According to r2SCAN+rVV10, BaTl2Sb in P4/mmm has a bulk modulus of 34 GPa.
At the r2SCAN+rVV10 level, cubic Cs2TaI6 in No. 225 shows a formation energy of -1.13 eV per atom.